Calculations on Al2CoMn2B2 (space group Cmmm) with r²SCAN yield a mean atomic volume of 10.1 A^3/atom.

Calculations on Li2CrO3 (space group C2/c) with r2SCAN+U yield a mean atomic volume of 9.9 A^3/atom.

With SCAN, we obtain for CdHg2Te2S (space group Cmc2_1) a density of 7.13 g cm⁻³ and a DOS at the Fermi level of 0.00 per eV per atom.

Calculations on Ti2HfN4 (space group Pnma) with HSE06 yield a theoretical smallest direct band-gap energy E_g,dir of 0.72 eV and a theoretical E_g^SOC of 0.70 eV.